Computed values

| Crystal | Space group | Case | Method | Remark | Result |
|---|---|---|---|---|---|
| TaTe4 | P4/mcc | r2SCAN structure | LAK + Boltzmann transport with a constant mean free path | the same calculation in r2SCAN missed its lab check; without dispersion, so weakly bound layers or chains may lie too far apart; so anisotropic that a polycrystal's value can lie far from the mean | apparent carrier density from the size of the mean Hall coefficient at 295 K 0.475 ×10²² cm⁻³; Hall mobility at 295 K per nm of mean free path 3.16 cm²/(V s) |
| the gas-phase reaction WO2Br2 + NH3 → WO2Br(NH2) + HBr | - | - | ωB97M-V//PBE0-D3(BJ) | not checked against measurements; the barrier from the reactants' complex may be much higher | activation enthalpy at 298 K (one step, from separated reactants) 66.6 kJ/mol; Gibbs energy of activation at 298 K and 1 bar (one step, from separated reactants) 109 kJ/mol; Gibbs energy of activation at 500 K and 1 bar (one step, from separated reactants) 138 kJ/mol; Gibbs energy of activation at 700 K and 1 bar (one step, from separated reactants) 168 kJ/mol |